Calculated properties

Q: What does ωB97M-V//ωB97X-D3(BJ) give for the gas-phase ion-pair formation e⁻ + SiMe(NC4H8) → SiMe⁻ + NC4H8⁺ (rearranged) + e⁻ (ligand: pyrrolidino) (remark: not checked against measurements)?
A: The minimum energy thermochemically required for the reaction at 0 K is 8.52 eV.

Task: estimate the binary-encounter-Bethe (BEB) theory on Hartree-Fock orbitals with an ωB97M-V threshold result for gaseous Ti(OtBu) (name: (tert-butoxo)titanium) (remark: not checked against measurements; Hartree-Fock's electronic state may differ from DFT's; a ground state's spin is unsure).
Answer: maximum total electron-impact ionization cross section 16.3 Å² and electron energy at which the ionization cross section peaks 72 eV

Task: estimate the scalar-relativistic CCSD(T) result for an isolated pair of neutral He and Hf atoms (lowest electronic state found, spin-unrestricted) (remark: unlike r2SCAN's).
Answer: N_α − N_β at R = 0.1 Å 4, N_α − N_β at R = 0.125 Å 4, N_α − N_β at R = 0.15 Å 4, N_α − N_β at R = 0.2 Å 4 and N_α − N_β at R = 0.4 Å 2

Q: What does HSE06 ΔSCF on r2SCAN+rVV10 geometries give for a C atom (in C2H5; bonded to 3 H and C) of reacted GaEt3 (split into C4H10FGa (with F from the slab, with no bond to the surface) and C2H5 (on Si)) on F-terminated Si(100)-(2×1) (one F per dimer atom) (coverage 0.85 per nm²) (remark: not checked against measurements; other products may be lower)?
A: The ΔBE(C 1s) vs. C bonded to 3 H and C in GaEt3(g) is 0.23 eV.

Task: estimate the transition-state theory on ωB97M-V//r2SCAN+rVV10 result for the reaction pyridine → C5H5N(H)* (in which the surface's O-H bond parts, with what it took from the surface in brackets) on amorphous Ta2O5 surface bearing 4.7 OH groups per nm² (1.27 nm² cell, gas at 10 Pa) (remark: r2SCAN+rVV10 missed its lab check on sticking probabilities; from a constrained structure, not a true saddle; one patch of a glass that a learned potential made; the slab has a lower form; with estimated vibrations).
Answer: Arrhenius parameter E_a for the rate constant from the adsorbed state at 250 °C 0.43 eV, log10 of the forward rate constant from the adsorbed state (s⁻¹) at 250 °C 8.2 and log10 of the site-normalized forward reaction rate in s⁻¹ at 250 °C, treating the reaction as irreversible 4.4

Task: estimate the transition-state theory on PBE0-D3(BJ) result for the gas-phase reaction AsH2(NHtBu) → AsH + tBuNH2 (remark: not checked against measurements; the products need a change of spin).
Answer: log10(k∞/s⁻¹) at 200 °C -6.4, log10(k∞/s⁻¹) at 300 °C -3.0 and log10(k∞/s⁻¹) at 400 °C -0.5

Task: estimate the r2SCAN meta-GGA result for the interstitial Frank partial in indium phosphide (InP) [F-43m] (Burgers vector 1/3⟨111⟩, line along ⟨110⟩, fault plane (111), lowest core structure found, dipole array with cores 21 Å apart) (remark: not checked against measurements).
Answer: pre-logarithmic factor of the dislocation elastic energy 0.290 eV/Å and ΔV/L, averaged over the In and P cores -0.4 Å³/Å

Q: What does HISS + transition-state theory with a kT/h prefactor give for a Si dangling bond (backed by three Si, a model of the Pb1 centre) near the interface of SiO2 on Si(001) (0.6 Å into the Si from interface 2, total charge 0, reaction: Si-H + HCl → Si-Cl + H2) (remark: one path at one site in one model; not checked against measurements)?
A: The log10 of the zero-point-energy-corrected forward reaction frequency in Hz (s⁻¹) at 125 °C is -1.9, the log10 of the zero-point-energy-corrected forward reaction frequency in Hz (s⁻¹) at 400 °C is 4.4, the log10 of the ZPE-corrected reverse rate constant in s⁻¹ at 125 °C is -10.3 and the log10 of the ZPE-corrected reverse rate constant in s⁻¹ at 400 °C is -0.6.

Task: estimate the a mean-field microkinetic model on optB88-vdW//rev-vdW-DF2 (worse than guessing on published processes) result for three-step thermal ALD of NiSi2 with Ni(PF3)4, SiH4 and H2 pulses, in that order, on Si-terminated NiSi2(111) (doses: 10 Pa for 2 s then 100 Pa for 10 s then 100 Pa for 10 s, with 5 s purges) (remark: this model missed its lab check; no growth of NiSi2; that may be false, as this functional puts deposition too far uphill).
Answer: net number of Ni atoms deposited per unit area per cycle at 100 °C 0.00 atoms/nm², net number of Si atoms deposited per unit area per cycle at 100 °C 0.00 atoms/nm², net number of Ni atoms deposited per unit area per cycle at 400 °C 0.00 atoms/nm² and net number of Si atoms deposited per unit area per cycle at 400 °C 0.00 atoms/nm²

Q: What does CCSD(T)//ωB97X-D3(BJ) give for the gas-phase dissociative ionization e⁻ + InH3(NHMe2) → InH3⁺ (as loosely held pieces) + HNMe2 + 2 e⁻ (remark: not checked against measurements)?
A: The minimum energy thermochemically required for the reaction at 0 K is 10.57 eV.

Task: estimate the HSE06 on r2SCAN+rVV10 geometries result for wurtzite AlN with 8.33% B on the cation sublattice ((0001) film at -1% biaxial strain, one quasi-random Al44B4N48 cell, lowest unconstrained path found for polarization reversal in 48 formula units).
Answer: calculated E_g (at the transition state) 5.43 eV

Q: What does detailed balance with unit sticking on rev-vdW-DF2 give for CH3CHO adsorbed on Al/Rh-terminated RhAl(110) (remark: this method missed its lab check on binding energies)?
A: The log10 of the rate constant for desorption in s⁻¹ at 200 °C is 7.6, the log10 of the rate constant for desorption in s⁻¹ at 300 °C is 9.3 and the log10 of the rate constant for desorption in s⁻¹ at 400 °C is 10.6.

Task: estimate the PBEsol + Boltzmann transport with a constant mean free path result for zirconium niobium phosphide (ZrNbP) [Pnma] (r2SCAN structure, axes b < a < c) (remark: the same calculation in r2SCAN missed its lab check).
Answer: 1/(e·abs(mean R_H)) at 295 K 1.52 ×10²² cm⁻³ and Hall-effect mobility at 295 K per nm of carrier mean free path 2.26 cm²/(V s)

Q: What does DFT (PBEsol) give for tetragonal (P42/nmc) ZrO2 with Al on 6.25% of the cation sites and compensating vacancies on 1.56% of the O sites (clamped to the polar phase's (111) plane at -3% biaxial strain, in its own lowest orientation, one quasi-random Zr30Al2O63 cell) (remark: not checked against measurements)?
A: The pseudocubic short-axis length is 5.045 Å, the intermediate axis length of the pseudocubic unit cell is 5.054 Å and the maximum pseudocubic lattice parameter is 5.215 Å.

Q: What does HSE06-D3(BJ)//r2SCAN+rVV10 with a CCSD(T) cluster correction give for the etch step (*O)3ZrF + H2O(g) → (*O)2ZrF(OH)···*OH (H2O adding across the Zr-O back bond; Zr in place of the reacting Si atom) on hydroxylated (101) face of α-cristobalite (SiO2) bearing 4.9 Q³ silanols per nm² (1.63 nm² cell) (remark: not checked against measurements)?
A: The reactant adsorption energy (negative if bound) is -1.06 eV and the relative energy of the product (separated reactants = 0) is -0.31 eV.

Task: estimate the r2SCAN meta-GGA result for antipolar orthorhombic (Pbca) HfO2 with Y on 6.25% of the cation sites and compensating vacancies on 1.56% of the O sites, with the dopants filling adjacent cation planes in turn, normal to the polar phase's b axis (stress-free, Hf30Y2O63 cell) (remark: not checked against measurements).
Answer: energy relative to the polar orthorhombic Pca2_1 phase -13.4 meV per formula unit